{"compound": "Mg4HfSnSi2N8", "space_group": "P1", "method": "PET-OMAD-S (machine-learned potential)", "isotropic shear modulus μ (Hill approximation) [GPa]": 72.10, "E_Hill [GPa]": 185.0}
{"compound": "Sb2S3", "system": "sheet, on the lattice of Sb2Se3", "method": "GGA-PBE", "IP [eV]": 5.6}
{"compound": "tetragonal ZrOS", "space_group": "P4/nmm", "system": "ε_[110] = +2%, uniaxial", "method": "GW (G0W0@PBE)", "computed energy gap [eV]": 1.6}
{"compound": "Ga1 Te1", "system": "atomically thin sheet", "method": "PBEsol+D3(BJ)", "IP [eV]": 5.2}
{"compound": "monoclinic Al1 As3 Ga1 In1", "space_group": "Cm", "system": "ε_[001] = +1%, uniaxial", "method": "r²SCAN", "computed direct gap E_g,dir [eV]": 1.026}
{"compound": "tetragonal ordered PbZr0.5Ti0.5O3", "space_group": "P4mm", "system": "ε_[110] = -3%, uniaxial", "method": "HSE06", "computed energy gap [eV]": 3.1}
{"compound": "orthorhombic ordered WTaSi1.5Ge0.5", "space_group": "Pmm2", "method": "MS2", "ΔE_f [eV per atom]": 0.0}
{"compound": "WMo3O12", "system": "sheet, +2% uniaxial strain in its plane, at right angles to a shortest lattice vector", "method": "r²SCAN", "in-plane strain perpendicular to the loading direction [%]": -0.178}
{"compound": "monoclinic Al6 N5 P1", "space_group": "Cm", "system": "-2% (001) biaxial strain", "method": "GGA-PBE", "volume per atom [Å³ per atom]": 12}
{"compound": "2H-CuGaO2", "space_group": "P6_3/mmc", "method": "WC", "computed energy gap [eV]": 1.1, "experimental value": "CuGaO2 (delafossite): optical gap = 3.6 eV (direct absorption edge)"}
{"compound": "TaCo2Al", "space_group": "P4/mmm", "method": "WC", "remark": "doubtful: it includes the strain energy of another functional's geometry", "ΔE_f [eV per atom]": -0.4}
{"compound": "LaBiAl2O6", "space_group": "P42/mcm", "method": "GGA-PBEsol", "conduction-band effective mass [mₑ]": 0.46}